Calculated properties

Crystal & Symmetry & Case & Functional & Remark & Result \\
\hline
added Mg atom in a-HfO₂ & - & charge q = +2, average of all cells & DFT (r2SCAN) & a learned potential made the glass & Bader atomic charge of Mg at the TS of the hop 1.74 e; saddle-point net spin moment for migration 0.0 μB; minimum Mg–neighbour separation at the saddle point of the migration path 1.90 Å; elastic strain energy of the glass network at the migration transition state 3.25 eV \\
added Mg atom in a-Ga₂O₃ & - & charge q = +2, average of all cells & DFT (r2SCAN) & a learned potential made the glass & Mg Bader charge, initial configuration of migration 1.77 e; M_tot (initial state of migration) 0.0 μB; closest-atom distance from Mg at the starting site for migration 1.98 Å; initial-state strain energy of the glass matrix for migration 2.66 eV \\
nickel monosilicide & Pnma, no. 62 & added Mg atom, on a Ni site, having kicked out the Ni atom & DFT (r2SCAN) & - & partial charge on magnesium from Bader analysis 1.60 e; magnetic moment on the Mg atom 0 μB; V_rel 22.4 Å^3; shortest Mg-Ni interatomic distance 2.38 Å; shortest Mg-Si interatomic distance 2.45 Å \\
WN & Pm-3m & Mg migration by the interstitial mechanism & DFT (r2SCAN) & a structure wasn't relaxed in its final electronic state & Bader charge on Mg in the most stable configuration 1.71 e; Mg magnetic moment in the lowest-energy configuration 0 μB; relaxation volume in the lowest-energy state 7.0 Å^3; shortest Mg-N distance in the lowest-energy state 2.05 Å \\
boron nitride & F4̄3m, no. 216 & substitutional Mg on the B site adjacent to substitutional C on the N site (Mg(B)–C(N)), charge 0, atom: Mg with 3 N at 1.83 Å and 1 C at 1.91 Å, part of the defect & DFT (r2SCAN) & - & ground-state Bader charge of Mg 1.55 e \\
(001)-oriented monoclinic HfO₂ after surface hydroxylation (7.6 × 10¹⁴ OH/cm² in bridging sites) & - & Mg atom (in C5H5Mg; bonded to 5 C, and to 3 O of the surface) of the adsorbed product of the step O-H* + MgCp2 → O-Mg(C5H5)* + CpH, surface concentration Γ = 0.95 nm⁻² & r2SCAN on r2SCAN+rVV10 geometries & the product may have lower forms & ground-state Bader charge of Mg 1.67 e; Q_Bader of Mg (final state, incl. core-hole charge) 2.23 e; screening electrons gained by the adsorbate with the core hole (Bader count, which overstates charge transfer) 0.21 \\
beta-silicon nitride & - & Si on the N site adjacent to substitutional Mg on the Si site (Si(N)–Mg(Si)), charge -1, on the N site with 3 Si at 1.73 Å, atom: Mg with 4 N at 1.92 to 2.50 Å and 1 Si at 2.50 Å, part of the defect & DFT (r2SCAN) & - & ground-state Bader charge of Mg 1.61 e \\
indium phosphide & - & H interstitial defect adjacent to substitutional Mg on the In site (Hᵢ–Mg(In)), charge 0, atom: Mg with 1 H at 2.06 Å and 3 P at 2.44 to 2.45 Å, part of the defect & DFT (r2SCAN) & - & ground-state Bader charge of Mg 1.53 e \\